- InGaZnO4 in #10, (H_i + V_In) complex, cation-ordered structure, lowest-energy configuration for each charge state: HSEsol (remark: not checked against measurements) relaxation volume (charge -1, Fermi level at the valence band top) 0.8 Å³, relaxation volume (charge -1, Fermi level at the conduction band bottom) -2.9 Å³
- reaction Ta(NH2)(Cp)* → Ta(Cp)* + NH2* on N-terminated ε-TaN(10-11): harmonic transition-state theory on r2SCAN+rVV10//rev-vdW-DF2 (remark: the same calculation in rev-vdW-DF2 missed its lab check on barriers) log10 of the forward rate constant in s⁻¹ (200 °C) 6.9, log10 of the forward rate constant in s⁻¹ (300 °C) 8.0, log10 of the forward rate constant in s⁻¹ (400 °C) 8.8, log10 of the backward rate constant in s⁻¹ (300 °C, per site at unit coverages) 4.4
- gaseous ReCl4, name: rhenium tetrachloride: r2SCAN-D4//ωB97X-D3(BJ) electronic energy of the doublet relative to the quartet 0.22 eV
- Sc-doped monoclinic HfO2 (P21/c) with Sc on 6.25% of cation sites and charge-compensating vacancies on 1.56% of O sites, in-plane lattice fixed to the polar phase's (111) plane at -3% biaxial strain, most stable orientation of this phase, one Hf30Sc2O63 special quasirandom structure: DFT (r2SCAN) (remark: not checked against measurements; the monoclinic phase is strongly distorted) shortest edge of the pseudocubic cell 5.024 Å, middle edge of the pseudocubic cell 5.152 Å, longest edge of the pseudocubic cell 5.323 Å
- CH3C(C)CH2(ads) → CH3C(C)CH(ads) + H(ads) on Al-terminated RuAl(100): rev-vdW-DF2 (remark: this method missed its lab check) activation barrier from the adsorbed reactant 1.28 eV
- free pair of neutral manganese and platinum atoms, lowest state found, a positive value means Pt is the positive end of the dipole: scalar-relativistic r2SCAN dipole moment (1.3 Å apart) 0.81 D, dipole moment (1.4 Å apart) 0.47 D, dipole moment (1.5 Å apart) -0.18 D, dipole moment (1.6 Å apart) -0.73 D, dipole moment (1.8 Å apart) -1.87 D, dipole moment (2 Å apart) -2.83 D
- gas-phase reaction SiF → Si + F: a collision-limit estimate on CCSD(T)//PBE0-D3(BJ) (remark: not checked against measurements) log10 of an upper bound on the high-pressure rate constant in s⁻¹ (200 °C) -48.7, log10 of an upper bound on the high-pressure rate constant in s⁻¹ (300 °C) -37.5, log10 of an upper bound on the high-pressure rate constant in s⁻¹ (400 °C) -29.7
- elementary step *H2O2 → 2 *OH on Rh(111) in the presence of 6.0 preadsorbed CH3C species per nm², 1.01 nm² of surface per periodic cell: r2SCAN+rVV10//rev-vdW-DF2 (remark: the same calculation in rev-vdW-DF2 missed its lab check on clean surfaces' barriers; the slab's lower magnetic state isn't used; the clean surface's value is doubtful) energy of the transition state less that on the clean surface, both relative to the gas 0.09 eV
- amorphous In-Ga-Zn oxide (In:Ga:Zn = 10:1:1), H on metal at interstitial H (charge -1): HSE06 on r2SCAN geometries (remark: such values missed their lab check, which had only other elements; a learned potential made the glass; some sites include a lasting rearrangement of the glass; most sites probably have a lower form) size of the quadrupole coupling C_Q of ²H (mean over 15 sites) 0.053 MHz, size of the quadrupole coupling C_Q of ²H (lowest of 15 sites) 0.030 MHz, size of the quadrupole coupling C_Q of ²H (highest of 15 sites) 0.098 MHz, scatter (1σ) of the size of the quadrupole coupling C_Q of ²H (over 15 sites) 0.019 MHz
- a-HfO2 with a surface OH coverage of 6.7 per nm², reaction HfCl4 → HfCl3* + Cl* at a full inhibitor layer of butylphosphonic acid (bound by BuPO3H2 + OH* → PC4H10O3* + H2O; 3.3 per nm²), 1.19 nm² surface unit cell, gas-phase pressure of 10 Pa: transition-state theory on rev-vdW-DF2//r2SCAN+rVV10 (remark: not checked against measurements; a lower path may exist; from a constrained structure, not a true saddle; one patch of a glass that a learned potential made; the product can fall back, so it assumes a further step that takes 1 s; the top may be a constrained point on the way into the layer; with estimated vibrations) log10 of the net rate per site in s⁻¹, ignoring competing reactions (150 °C) -3.2, log10 of the net rate per site in s⁻¹, ignoring competing reactions (250 °C) -5.1, log10 of the net rate per site in s⁻¹, ignoring competing reactions (350 °C) -6.5
- amorphous In-Ga oxide (In:Ga = 1:1), Ga atom (neighbours O at 1.80, 1.85 and 1.86 Å; nearest metal In at 2.95 Å; 1.65 Å from the defect) with the most spin in its sphere at an O vacancy (charge +1; the missing O was bonded to 2 In and 1 Ga; nearest metals Ga at 1.7 Å, In at 1.9 Å, In at 2.7 Å, Ga at 3.1 Å and Ga at 3.2 Å): LAK on r2SCAN geometries (remark: not checked against measurements; a learned potential made the glass; the isotropic part lacks core polarization; this form is never the stable one in HSE06) isotropic ⁶⁹Ga hyperfine coupling 1362 MHz, principal ⁶⁹Ga hyperfine value (smallest in size) 1294 MHz, principal ⁶⁹Ga hyperfine value (middle in size) 1296 MHz, principal ⁶⁹Ga hyperfine value (largest in size) 1497 MHz
- t-phase ZrO2 (P42/nmc) with 6.25% Er (cation-site basis) and 1.56% compensating O vacancies (O-site basis), in-plane lattice fixed to the polar phase's (111) plane at 0% biaxial strain, most stable orientation of this phase, one Zr30Er2O63 special quasirandom structure: r2SCAN+rVV10 mean Born effective charge of Er 3.99 e, mean Born effective charge of Zr 5.41 e, mean Born effective charge of O -2.70 e
- dmbd adsorbed on Ru/Si-terminated CsCl-type RuSi(110), dmbd: 2,3-dimethylbutadiene: RPBE//rev-vdW-DF2 (remark: the same calculation in rev-vdW-DF2 missed its lab check) adsorption energy (negative if bound) 0.10 eV, formation energy (against CH4(g) and H2(g)) 6.61 eV
- ZrSi2 in #63, off-stoichiometric, +0.2 at.% Si: r2SCAN + transition-state theory with r2SCAN vibrations (remark: this method missed its lab check on diffusion in compounds; a lower path may exist) Arrhenius activation energy at 300 °C of the net-transport (not tracer) diffusivity of whole formula units (along a) 2.90 eV, log10 of the net-transport (not tracer) diffusivity of whole formula units in cm²/s at 100 °C (along a) -44.6, log10 of the net-transport (not tracer) diffusivity of whole formula units in cm²/s at 300 °C (along a) -31.0, log10 of the net-transport (not tracer) diffusivity of whole formula units in cm²/s at 400 °C (along a) -27.2, prefactor of the net-transport (not tracer) diffusivity of whole formula units (along a) 3e-06 cm²/s, activation volume of the net-transport (not tracer) diffusivity of whole formula units (along a) -0.10 atomic volumes
- amorphous ternary oxide containing gallium and zinc in a mole ratio of 5 to 1, Ga atom (bonded to 4 O; 3.34 Å from the defect) at an O vacancy (charge +2; the missing O was bonded to 2 Ga and 2 Zn; nearest metals Ga at 2.2 Å, Ga at 2.4 Å, Zn at 2.5 Å, Zn at 2.7 Å and Ga at 3.0 Å): HSE06 on r2SCAN geometries (remark: such values missed their lab check; a learned potential made the glass; includes a lasting rearrangement of the glass) quadrupole coupling C_Q of ⁷¹Ga 16.0 MHz
- adsorbed-state conversion of Ti(NH)Br3 into Ti(HBr)NBr2 on (100)-oriented TiN with nitrogen/titanium surface termination: optB88-vdW//rev-vdW-DF2 (remark: the same calculation in rev-vdW-DF2 missed its lab check) activation barrier from the adsorbed reactant 2.60 eV